Formula, Space group, Case, Method, Remark, Result
(0001) face of ruthenium with 25% of its hcp hollows filled by oxygen in a 2×2 superstructure, -, "C atom (bonded to O and Co, and to 3 Ru of the surface; one of 2 alike) of intact adsorbed CoCp(CO)2, 0.99 nm⁻² coverage", r2SCAN ΔSCF on r2SCAN+rVV10 geometries, "its lab check passed, but had no case like this", "C 1s BE (vs. E_F, one-point calibration to experiment) 285.40 eV"
five-coordinate site of ScF3(100), -, "reaction ScCl* + F* + SiCl4(g) → ScCl2* + SiFCl3(g) at a top Sc atom (originally bonded to 5 F), in-plane supercell area: 1.62 nm2", HSE06-D3(BJ)//r2SCAN+rVV10, not checked against measurements; a state may be metastable, ΔE_rxn for the ligand-uptake step -0.09 eV
CHCHCHCHC adsorbed on TiN(100) exposing both N and Ti atoms, -, -, rev-vdW-DF2, -, Bader charge on the adsorbate (net) -0.75 e; Δφ on adsorption at 1.07 nm² per adsorbate 0.53 eV; highest adsorbate normal-mode frequency (harmonic approximation) 3040 cm-1
"Gd,Sc-codoped polar orthorhombic (Pca2_1) ZrO2 with Gd on 6.25% and Sc on 6.25% of the cation sites and compensating vacancies on 3.12% of the O sites", -, "no applied stress, random alloy modelled by one Zr28Gd2Sc2O62 SQS, single-domain, axis convention: 1 the longest axis, 3 parallel to P on the fluorite-referenced branch", r2SCAN+rVV10, a more distorted form of the stress-free polar phase is lower, frozen-ion piezoelectric stress coefficient e33 0.55 C m⁻²; internal-relaxation part of the piezoelectric stress coefficient e33 -1.77 C m⁻²; clamped-ion elastic constant C33 415 GPa
amorphous La2Si2O7 network, -, "reaction La-O + HF → La-F + H-O of one molecule with one La-O bond, at one representative 2.46 Å La–O bond, attacked La coordinated by 6 O, leaving O by 1 Si and 2 La at 120° and 132° to that bond", PBE0-D3(BJ) on r2SCAN+rVV10 geometries, a learned potential made the glass, theoretical zone-center band gap of the bare supercell before adding the molecule 6.68 eV
adlayer of hfac on Ir(111), -, "1.61 nm² cell, hfac: hexafluoroacetylacetonate", r2SCAN+rVV10//rev-vdW-DF2, not checked against measurements; lies above a mixture of thinner and denser layers in rev-vdW-DF2, "mean energy of formation per adspecies at a surface density of 1.2 nm⁻², relative to H2O, CH4, HF and H2 gases 8.84 eV"
monoclinic hafnia, "P21/c, No. 14", "Mo_Hf, overall spin moment 0 μB when the defect charge is +2, 1 μB when it is +1", DD-r2SCAN, such values missed their lab check, 0 K emission peak width (FWHM) for capture of a CBM electron by the +2 charge state 0.56 eV
"one Ir atom on a free-standing 1H-MoSe2 sheet with a MoSe3 vacancy complex cut from the top side, three Se neighbours of the missing Mo being absent", -, -, rev-vdW-DF2 on r2SCAN+rVV10 geometries, the same calculation in r2SCAN+rVV10 missed its lab check, "maximum binding energy over all sites, relative to the free atom (positive = bound) 7.89 eV; energy change from an adatom on the pristine sheet to the most stable site -4.73 eV"